{"compound": "Co3Cr3Te2O16", "space_group": "Cm", "method": "r2SCAN+U", "mean electron mass [electron masses]": 4.10}
{"compound": "AcOs2Si2", "space_group": "I4/mmm", "system": "189Os Mössbauer spectrum", "method": "r²SCAN", "quadrupole coupling (Os) [mm/s]": 14.56, "field gradient Vzz (Os) [×10²¹ V/m²]": 20.4, "field gradient's asymmetry (Os)": 0.00}
{"compound": "MoTe2", "space_group": "P-6m2", "system": "holes", "method": "r2SCAN + spin-orbit coupling", "remark": "The undoped crystal's own electrons and holes change the coefficient by 10 μV/K or more up to 10¹⁹ per cm³ at 900 K, and the second set's often at heavier doping and lower temperature too. Those values hang on the gap, and on giving electrons and holes the same relaxation time. r2SCAN usually makes a gap too narrow. HSE06 gives these bands a gap of 1.17 eV", "Seebeck coefficient at 900 K (doping 1e+18 per cm³) [μV/K]": 59}
{"compound": "LaZnGe", "space_group": "I4_1md", "method": "r²SCAN", "plasma frequency [eV]": 1.89, "rms Fermi velocity [×10⁵ m/s]": 2.88, "resistivity times mean free path [×10⁻¹⁶ Ω m²]": 43.1, "lowest plasma frequency [eV]": 1.85, "highest plasma frequency [eV]": 1.92, "resistivity times mean free path along best axis [×10⁻¹⁶ Ω m²]": 40.6}
{"compound": "Rb3Na2InF9", "space_group": "P-3m1", "method": "HSE", "sizes of the largest moments within atomic spheres (F) [μB]": 0.34}
{"compound": "NbNiAuAl", "space_group": "P4mm", "system": "197Au Mössbauer spectrum", "method": "r²SCAN", "quadrupole splitting (Au) [mm/s]": -0.73, "field gradient Vzz (Au) [×10²¹ V/m²]": -6.91, "field gradient's asymmetry (Au)": 0.00}
{"compound": "aluminum phosphate (10−12)–cobalt (0001) interface", "method": "r2SCAN+rVV10", "spacing [Å]": 1.81}
{"compound": "MgPt2Zn3", "space_group": "P6/mmm", "method": "r²SCAN", "field gradient Vzz (Pt) [×10²¹ V/m²]": -17.4, "field gradient's asymmetry (Pt)": 0.48}
{"compound": "Cu2MgMnS4", "space_group": "I-42m", "method": "r²SCAN", "rms displacement along one axis at 0 K (Cu) [Å]": 0.052, "rms displacement along one axis at 0 K (Mg) [Å]": 0.063, "rms displacement along one axis at 0 K (Mn) [Å]": 0.049, "rms displacement along one axis at 0 K (S) [Å]": 0.055}
{"compound": "Ca(N3)2", "space_group": "Fddd", "system": "at 300 K", "method": "r²SCAN", "lattice thermal conductivity within one 100 nm grain (a) [W/(m K)]": 3.3, "lattice thermal conductivity within one 100 nm grain (b) [W/(m K)]": 3.2, "lattice thermal conductivity within one 100 nm grain (c) [W/(m K)]": 1.9}
{"compound": "BaAu2(SO4)4", "space_group": "C2/m", "method": "r²SCAN", "rms displacement along one axis at 0 K (Ba) [Å]": 0.040, "rms displacement along one axis at 0 K (Au) [Å]": 0.035, "rms displacement along one axis at 0 K (S) [Å]": 0.047, "rms displacement along one axis at 0 K (O) [Å]": 0.066}
{"compound": "SmRu2", "space_group": "Fd-3m", "method": "r²SCAN", "energy above hull [meV/atom]": 23}
{"compound": "Nb3Mo2Fe", "space_group": "Cmmm", "method": "r2SCAN + spin-orbit coupling", "magnetic anisotropy constant [MJ/m³]": 0.14, "magnetic anisotropy energy [meV per magnetic atom]": 0.087}
{"compound": "SrV3O9", "space_group": "C222_1", "method": "r2SCAN shifted to the HSE06 gap", "refractive index at 589 nm": 1.51}
{"compound": "AlTaO4", "space_group": "C2/m", "system": "interstitial Ta, in the growth that favours it most", "method": "r2SCAN with HSE06 band edges", "formation energy with Fermi level in mid gap [eV]": 0.78}
{"compound": "Pd5AuH4", "space_group": "C2/m", "system": "197Au Mössbauer spectrum", "method": "r²SCAN", "quadrupole splitting (Au) [mm/s]": -0.07}
{"compound": "4H-SiC", "space_group": "P63mc", "method": "r²SCAN", "remark": "signs depend on the cell's orientation", "Pockels coefficient (r33) [pm/V]": -0.09}
{"compound": "Co4Ni", "space_group": "I4/m", "experiment": "Co0.8Ni0.2 (alloy, hcp, P63/mmc): magnetic anisotropy constant 0.17 MJ/m³ (single crystal, K1 (Ku1), minor fcc phase present, torque magnetometry)", "method": "r2SCAN + spin-orbit coupling", "magnetic anisotropy constant [MJ/m³]": -0.80, "magnetic anisotropy energy [meV per magnetic atom]": -0.054}
{"compound": "CrIrI6", "space_group": "C2", "method": "r2SCAN + spin-orbit coupling", "magnetic anisotropy constant [MJ/m³]": 0.12, "magnetic anisotropy energy [meV per magnetic atom]": 0.20}
{"compound": "La(SeO3)F", "space_group": "P2_1/m", "system": "electrons", "method": "HSE06 + spin-orbit coupling", "Seebeck coefficient at 900 K (doping 1e+18 per cm³) [μV/K]": -787, "Seebeck coefficient at 900 K (doping 1e+19 per cm³) [μV/K]": -589, "Seebeck coefficient at 900 K (doping 1e+20 per cm³) [μV/K]": -391, "Seebeck coefficient at 900 K (doping 1e+21 per cm³) [μV/K]": -196}
{"compound": "SnVI4", "space_group": "C2/m", "method": "r2SCAN + spin-orbit coupling", "magnetic anisotropy constant [MJ/m³]": 0.050, "magnetic anisotropy energy [meV per magnetic atom]": 0.069}
{"compound": "CsCaMnCl5", "space_group": "C2/c", "method": "r2SCAN + spin-orbit coupling", "orbital moments (spins along [1 0 0.28], Mn) [μB]": 0.005, "orbital moments (spins along b, Mn) [μB]": 0.004}
{"compound": "Na3Cd2AsO6", "space_group": "C2/m", "system": "Cd antisite on the Na site, 2a site (0, 0, 0), most favorable growth conditions for the defect", "method": "r2SCAN with HSE06 band edges", "remark": "further charges may be stable", "formation energy with Fermi level in mid gap [eV]": -0.69}
{"compound": "melt-quenched amorphous 63.4TiO2·24.2Bi2O3·12.4SiO2", "method": "r²SCAN", "remark": "a learned potential made the glass", "static dielectric constant": 30.091}
{"compound": "antimonene/bismuth telluroiodide heterobilayer", "method": "r2SCAN+rVV10 with HSE06 band edges", "remark": "unreliable, as it has next to no gap; this method failed a lab check: barrier for holes", "hole barrier from the lower sheet into the upper [eV]": -1.376}
{"compound": "AcNiIrO6", "space_group": "P312", "method": "r2SCAN+U", "energy above hull [meV/atom]": 31, "density [g/cm³]": 7.78, "formation energy with spin-orbit coupling [eV/atom]": -1.743}
{"compound": "CeMg2Ag4", "space_group": "I4/mmm", "method": "r²SCAN", "mean Bader basin volume (Ce) [Å³]": 22.2, "mean Bader basin volume (Mg) [Å³]": 6.9, "mean Bader basin volume (Ag) [Å³]": 26.9}
{"compound": "TiNi2Ir", "space_group": "P4/mmm", "method": "r2SCAN + spin-orbit coupling", "orbital moments (spins along c, Ni) [μB]": 0.029, "orbital moments (spins along a, Ni) [μB]": 0.016, "orbital moments (spins along a, Ir) [μB]": 0.028}
{"compound": "CaEu2IrO6", "space_group": "P21/c", "method": "r²SCAN", "quadrupole coupling size (Ir) [MHz]": 215, "highest NQR line (Ir) [MHz]": 110}
{"compound": "strontium hydride (011)/lead sulfide (100) heterointerface", "method": "r2SCAN+rVV10 with HSE06 band edges", "remark": "this method missed its lab check", "conduction offset (film less substrate) [eV]": 2.01}
{"compound": "α-V2O5", "system": "Mo atom occupying a vanadium lattice site, in the growth environment that most promotes this defect", "method": "r2SCAN+rVV10 with HSE06 band edges", "remark": "further charges may be stable", "formation energy with Fermi level in mid gap [eV]": -0.67}
{"compound": "Ba2Sr6PdAu", "space_group": "Fm-3m", "method": "r²SCAN", "mean Bader charge (Sr) [e]": 0.70}